DFT results

Crystal & Case & Functional & Remark & Closest approach of the molecule's S to any surface Hf atom [Å] & net Bader charge on the adsorbed molecule [e] \\
\hline
amorphous HfO2 with 6.7 OH/nm² & benzenethiol adsorbed, A = 1.19 nm² per cell & r2SCAN+rVV10 & one patch of a glass that a learned potential made & 3.02 & 0.05 \\